Computed values

formula & case & functional & remark & result \\
\hline
4H-SiC & B-on-Si substitution neighboring a B-on-C substitution, lowest-energy structure taken separately for each charge & HSE & not checked against measurements & defect relaxation volume in charge state -1 at E$_F$ = E$_{VBM}$ -1.2 Å^3; V$_{rel}$ (q = -1, E$_F$ = CBM) -1.6 Å^3; gradient of formation energy against tensile biaxial strain, (001) plane, charge -1, p-type limit (E$_F$ at VBM) 77 meV/%; minimum ∂E$_{form}$/∂ε over orientations, uniaxial tension along [100] with lateral relaxation, charge state -1, Fermi level at E$_v$ 15 meV/%; upper limit over orientations of the formation energy vs. tensile strain slope, uniaxial stress along [100], charge -1, Fermi energy at the valence band edge 38 meV/% \\
amorphous indium gallium zinc oxide with an atomic ratio of In:Ga:Zn = 2:2:1 & In atom (bonded to 6 O; 2.75 Å from the defect) at interstitial H (charge +1; as a hydroxyl; nearest metals In at 2.5 Å, In at 2.7 Å, In at 2.7 Å, In at 2.7 Å and Zn at 2.7 Å) & LAK on r2SCAN geometries & such values missed their lab check, which had only other elements; a learned potential made the glass; includes a lasting rearrangement of the glass & ¹¹⁵In quadrupole coupling C_Q (eQV_zz/h) -225 MHz \\
Te-doped 4H-SiC (P6₃mc, 1.0×10²¹ cm⁻³, 2.08% of Si sites substituted) & neutral impurity under periodic boundary conditions, hexagonal-layer site surrounded by 4 C, site-symmetry group 3m, cell held at the undoped r2SCAN lattice, without spin-orbit coupling & HSE06 on r2SCAN geometries & not checked against measurements; another form is close in energy, and other methods may prefer it & ΔE$_V$ on doping (host-core aligned) -0.041 eV; band-unfolding weight of the VBM state 98 %; proportion of the VBM wavefunction residing on Te 0.7 % \\
gaseous SnMe2(SiH3)⁻ & singlet, anion of: dimethyl(silyl)tin & ωB97X-D3(BJ) & - & central atom–ligand distance d(Sn–C) 2.227 Å; Sn–Si interatomic distance 2.615 Å; θ(C–Sn–C) 94 degrees; ∠C–Sn–Si 92 degrees \\